Computed values

gaseous CHCCHCCO | PBE0-D3(BJ) | shortest C-H bond length 1.060 Å | largest C-H bond distance 1.09 Å | shortest C-C distance 1.200 Å | longest carbon-carbon bond length 1.41 Å | bond length d(C–O) 1.16 Å